According to DFT-LDA, GaB5N5P [P3m1] has a density of states within about 0.4 eV of the Fermi level of 0.250 states/eV per atom.

According to LAK, monoclinic aluminum orthoniobate (+2.4% uniaxial strain along [100]) has a volume of 12.0 Å³/atom.

According to GGA-PBEsol, CdZnTe2 [P3m1] (-0.75% uniaxial strain along [11-20]) has a mean transverse strain of 0.227 %.

According to DFT-LDA, NbMo3S8 [Pmm2] (+2.4% biaxial strain in the (010) plane) has a density of states within about 0.4 eV of the Fermi level of 0.231 states/eV per atom, an energy relative to the unstrained cell of 16.52 meV/atom and a mean in-plane stress, positive in tension of 6.287 GPa.

According to GFN1-xTB (tight binding), GaAl5P3As3 [P3m1] has a volume of 21.7 Å³/atom.

At the SevenNet-l3i5 (machine-learned potential) level, LiCaCuAl [F-43m] (remark: without LO-TO splitting) shows a highest zone-center phonon frequency of 323 cm-1.

At the GGA-PBE level, MnVSb2 [P-3m1] shows a net magnetic moment of 1.13 μB/atom.

At the DFT-LDA level, Ta2NbCo9 [P4/mmm] shows a density of states within about 0.4 eV of the Fermi level of 1.046 states/eV per atom.

At the SevenNet-l3i5+D3(BJ) (machine-learned potential) level, HgZnSeTe [R3m] (remark: without LO-TO splitting) shows a highest zone-center phonon frequency of 200 cm-1.

At the DFT-LDA level, ScBN2 [R3m] shows a volume of 9.5 Å³/atom.

At the GGA-PBEsol level, Ba2MnFeO6 [P4/mmm] shows a density of states within about 0.2 eV of the Fermi level of 0.310 states/eV per atom, a spin polarisation near the Fermi level of 54.01 % and a largest spin moment on one atom of 3.023 μB.

According to DFT-LDA, a sheet of stannous selenide has an electron affinity of 3.77 eV.

At the SevenNet-0 (machine-learned potential) level, PtCo7Si4 [Pmm2] shows a formation energy of -0.43 eV/atom.

At the GGA-PBEsol level, CaZnSeTe [R3m] (at 3 GPa) shows a lattice constant a of 4.031 Å, a lattice constant c of 19.81 Å, a density of 5.575 g/cm³, a mean distance to the nearest neighbour of 2.770 Å, a shortest distance from Zn to its first shell of neighbours of 2.737 Å and a longest distance from Zn to its first shell of neighbours of 2.755 Å.

According to GGA-PBE, BaSnHfTiO6 [F-43m] has a formation energy of -2.78 eV/atom.

At the GGA-PBE level, Lu5Ni2In4 [Pbam] shows a largest spin moment on one atom of 0.000 μB.